| Compound | Symmetry | Case | Theory | Remark | Result |
|---|---|---|---|---|---|
| ZrTiS₄ | No. 164 | (0001) biaxial strain, ε = +1% | PBE+D3(BJ) | - | energy relative to the unstrained structure 1.565 meV per atom; average in-plane stress (σxx + σyy)/2 (tensile > 0) 1.611 GPa |
| Co₂GeSi | No. 4 | (100) biaxial strain, ε = -1.6% | GGA-PBE | - | energy relative to the unstrained structure 6.279 meV per atom; average in-plane stress (σxx + σyy)/2 (tensile > 0) -5.336 GPa |
| o-hafnia | No. 29 | (001) biaxial strain, ε = +1.5% | GGA-PBEsol | - | energy relative to the unstrained structure 7.035 meV per atom; average in-plane stress (σxx + σyy)/2 (tensile > 0) 6.848 GPa |
| Fe (iron) | No. 139 | (100) biaxial strain, ε∥ = -3%, ε⊥ = 0 | PET-OMat-S (machine-learned potential) | doubtful | energy relative to the unstrained structure 31.86 meV per atom; average in-plane stress (σxx + σyy)/2 (tensile > 0) -19.64 GPa |
| CdHgSeTe | No. 156 | strained +4.5% in shear between [0001] and [112̄0] | PET-OMat-S (machine-learned potential) | - | energy relative to the unstrained structure 2.361 meV per atom; shear stress component 0.502 GPa |
| RbK₂Mn₂F₇ | No. 139 | (001) biaxial strain, ε = +1.5% | MACE-MPA-0 (machine-learned potential) | not the ground state | energy relative to the unstrained structure 1.981 meV per atom; average in-plane stress (σxx + σyy)/2 (tensile > 0) 1.203 GPa |
| AlAs (aluminum arsenide) | - | strained +4.5% in shear between [110] and [001] | r2SCAN meta-GGA | - | energy relative to the unstrained structure 8.478 meV per atom; shear stress component 2.639 GPa |
| TiMo | Cmmm | +0.5% uniaxial strain along [010] | EAM (force field) | doubtful: it relaxed to a cell whose proportions differ from the given one's by over 8% | energy relative to the unstrained structure 0.282 meV per atom; tension-positive uniaxial stress 1.096 GPa |
| ZnHgTe₂ | No. 160 | (0001) biaxial strain, ε = +2% | GGA-PBE | - | energy relative to the unstrained structure 5.259 meV per atom; average in-plane stress (σxx + σyy)/2 (tensile > 0) 1.376 GPa |
| W₃Mo₂ | No. 12 | strained +3% in shear between [001] and [010] | EAM (force field) | - | energy relative to the unstrained structure 6.175 meV per atom; shear stress component 4.162 GPa |
| InSc₃N₄ | No. 187 | strained +0.75% in shear between [112̄0] and [0001] | MACE-MPA-0 (machine-learned potential) | - | energy relative to the unstrained structure 0.253 meV per atom; shear stress component 0.784 GPa |
| NaMo₃Se₃ | No. 176 | (112̄0) biaxial strain, ε = -0.5% | GGA-PBE | - | energy relative to the unstrained structure 0.546 meV per atom; average in-plane stress (σxx + σyy)/2 (tensile > 0) -0.700 GPa |
| Sc₃In₂N₅ | No. 139 | (001) biaxial strain, ε = +0.5% | r2SCAN+D3(BJ) | - | energy relative to the unstrained structure 0.712 meV per atom; average in-plane stress (σxx + σyy)/2 (tensile > 0) 1.922 GPa |
| SnGeSe₂ | No. 166 | (0001) biaxial strain, ε = +2.4% | DFT-LDA | - | energy relative to the unstrained structure 8.265 meV per atom; average in-plane stress (σxx + σyy)/2 (tensile > 0) 2.316 GPa |
| In₆P₅Sb | No. 8 | under uniaxial strain of -1% in the [100] direction | GGA-PBEsol | - | energy relative to the unstrained structure 0.468 meV per atom; tension-positive uniaxial stress -0.550 GPa |
| hexagonal cadmium sulphide | - | (0001) biaxial strain, ε = +1% | GGA-PBEsol | - | energy relative to the unstrained structure 1.209 meV per atom; average in-plane stress (σxx + σyy)/2 (tensile > 0) 0.943 GPa |
| CrNiSe₂ | No. 164 | under uniaxial strain of +0.8% in the [11̄00] direction | PET-OMat-S (machine-learned potential) | - | energy relative to the unstrained structure 0.267 meV per atom; tension-positive uniaxial stress 0.643 GPa |
| Cu₂TaNbS₆ | No. 26 | under uniaxial strain of +1.6% in the [010] direction | GGA-PBE | - | energy relative to the unstrained structure 0.640 meV per atom; tension-positive uniaxial stress 0.683 GPa |
| Fe₆PtNi | No. 123 | (001) biaxial strain, ε = -1% | EAM (force field) | doubtful: it relaxed to a cell whose proportions differ from the given one's by over 8% | energy relative to the unstrained structure 1.390 meV per atom; average in-plane stress (σxx + σyy)/2 (tensile > 0) -1.906 GPa |
| Hg₂STe | No. 115 | (001) biaxial strain, ε = +0.5% | Stillinger-Weber (force field) | - | energy relative to the unstrained structure 0.224 meV per atom; average in-plane stress (σxx + σyy)/2 (tensile > 0) 0.245 GPa |
| TiSi (titanium monosilicide) | No. 65 | (001) biaxial strain, ε = +3% | DFT-LDA | doubtful | energy relative to the unstrained structure 14.71 meV per atom |
| Au₂BiScO₄ | No. 164 | (0001) biaxial strain, ε = +0.75% | SevenNet-l3i5 (machine-learned potential) | - | energy relative to the unstrained structure 0.619 meV per atom; average in-plane stress (σxx + σyy)/2 (tensile > 0) 0.792 GPa |
| InGa₂N₂Sb | No. 44 | (001) biaxial strain, ε = +2% | GGA-PBEsol | doubtful | energy relative to the unstrained structure 5.832 meV per atom |
| Mg₃CTe | No. 221 | (001) biaxial strain, ε = -1.6% | PET-OMat-S (machine-learned potential) | - | energy relative to the unstrained structure 4.047 meV per atom; average in-plane stress (σxx + σyy)/2 (tensile > 0) -2.301 GPa |